compound & system & theory & remark & result \\
\hline
amorphous Ga-Zn oxide (Ga:Zn = 1:2) & Zn atom (bonded to 3 O and 1 H; to 4 O without the defect; 1.95 Å from the defect) at an O vacancy holding two H (charge +2; as one H on metal and a hydroxyl; the missing O was bonded to 1 Ga and 3 Zn; nearest metals Ga at 1.7 Å, Zn at 2.1 Å, Zn at 2.3 Å, Zn at 2.9 Å and Ga at 3.4 Å) & DFT (r2SCAN) & not checked against measurements; a learned potential made the glass; without the cell's charged background, about 0.2 eV higher per unit of positive charge; with the core hole its sign may differ & initial-state Zn 1s binding-energy shift (relative to its element's mean in the defect-free film) 0.80 eV; initial-state Zn 1s binding-energy shift (relative to the same atom without the defect) 0.89 eV \\
non-polar orthorhombic (Pbcn) HfO2 with Ba on 3.12% of the cation sites and Mo on 3.12% of the cation sites & stress-free, one quasi-random Hf30BaMoO64 cell & DFT (PBEsol) & not checked against measurements & energy relative to the polar Pca21 phase 29.7 meV per formula unit \\